{"formula": "Cu", "sg": "Fm-3m", "case": "adsorbed atomic Si on the (111) surface, unreconstructed, with the A step (close-packed, with a square microfacet), on the vicinal (557) surface with terraces 12.4 Å wide, one Si per 7.6 Å of step, with Si in the terrace's middle, bonded to 4 Cu of the terrace", "xc": "r2SCAN+rVV10 on rescaled PBEsol geometries", "remark": "not checked against measurements", "relative energy ΔE with respect to the most favorable terrace site [eV]": 0.04}
{"formula": "Al", "sg": "Fm-3m", "case": "adsorbed atomic Cl on the (111) surface, unreconstructed, with the B step (close-packed, with a triangular microfacet), on the vicinal (332) surface with terraces 13.1 Å wide, one Cl per 8.5 Å of step, with Cl at the step, bonded to 2 Al of the step's edge", "xc": "RPBE on rescaled PBEsol geometries", "remark": "not checked against measurements", "relative energy ΔE with respect to the most favorable terrace site [eV]": -0.21}
{"formula": "RuAl", "sg": "Pm-3m", "case": "adsorbed atomic Cl on the (110) surface, unreconstructed, with the step along [1-11], on the vicinal (5 4 -1) surface with terraces 10.9 Å wide, one Cl per 10.3 Å of step, with Cl at the step, bonded to 1 Ru of the step's foot, 1 Ru of the terrace and 1 Ru of the step's edge", "xc": "DFT-PBEsol", "remark": "not checked against measurements", "relative energy ΔE with respect to the most favorable terrace site [eV]": -0.10}
{"formula": "Mo", "sg": "Im-3m", "case": "adsorbed atomic Br on the (110) surface, unreconstructed, with the step along [1-11], on the vicinal (5 4 -1) surface with terraces 11.5 Å wide, one Br per 8.1 Å of step, with Br at the step, bonded to 2 Mo of the step's edge", "xc": "DFT-PBEsol", "remark": "not checked against measurements", "relative energy ΔE with respect to the most favorable terrace site [eV]": -0.21}
{"formula": "Co", "sg": "Fm-3m", "case": "adsorbed atomic C on the (111) surface, unreconstructed, with the B step (close-packed, with a triangular microfacet), on the vicinal (332) surface with terraces 11.3 Å wide, one C per 7.3 Å of step, with C at the step, bonded to 1 Co of the step's foot, 2 Co of the terrace and 2 Co of the step's edge", "xc": "r2SCAN+rVV10 on rescaled PBEsol geometries", "remark": "not checked against measurements; a single point with large forces left, so relaxing it would change the energy", "relative energy ΔE with respect to the most favorable terrace site [eV]": -0.61}